Calculated properties

Task: estimate the HSE06-D3(BJ)//r²SCAN+rVV10 with a CCSD(T) cluster correction result for the etch step (*O)3Si(OCH3) + HF(g) → (*O)3SiF + CH3OH(g) (HF replacing OCH3) on α-cristobalite SiO2(101) with 4.9 × 10¹⁴ OCH3 cm⁻² (computational cell spanning 1.63 nm² in the surface plane) (remark: r2SCAN+rVV10 missed its lab check on barriers).
Answer: Ea (from the adsorbed state) 1.34 eV, transition state energy ETS referenced to the free reactants 0.92 eV and reverse barrier from the adsorbed products 1.53 eV

Task: estimate the r²SCAN+rVV10 result for the reaction Si-H* + SiH3(NiPr2) → Si-NiPr2* + SiH4 (ligand's swap with surface hydrogen) on H/Si(100)-(2×1) with one H at each end of every dimer (calculated in a cell of 1.18 square nanometers) (remark: not checked against measurements; a higher saddle may lie on the way).
Answer: activation energy Ea measured from the adsorbed state 1.68 eV, transition state energy ETS referenced to the non-interacting reactants 1.22 eV, reverse barrier from the adsorbed products 1.04 eV and overall barrier height including desorption, max(Ej − Ei) over all states i and later states j 1.68 eV